DFT results

r²SCAN+rVV10 run on sulvanite-type Cu3TaTe4, elements: metals (remark: another defect is cheaper) finished: lowest antisite pair formation energy = 3.00 eV
r2SCAN meta-GGA run on ThAl3 in P63/mmc, elements: metals finished: lowest antisite pair formation energy = 3.69 eV
r2SCAN meta-GGA run on ZnTi4N3 in P63/mmc finished: lowest antisite pair formation energy = 2.67 eV
r2SCAN meta-GGA run on PdAsS in P213 finished: lowest antisite pair formation energy = 2.60 eV
r2SCAN meta-GGA run on AcCuSe2 in P21/c, elements: metals (remark: another defect is cheaper) finished: lowest antisite pair formation energy = 3.68 eV
r²SCAN+rVV10 run on CsCuHfTe3 in Cmcm, elements: metals (remark: another defect is cheaper) finished: lowest antisite pair formation energy = 1.68 eV
r²SCAN+rVV10 run on BaTe2 in I4/mcm, elements: metals finished: lowest antisite pair formation energy = 3.44 eV
r2SCAN meta-GGA run on half-Heusler MnIrSb in F-43m, elements: metals finished: lowest antisite pair formation energy = 1.56 eV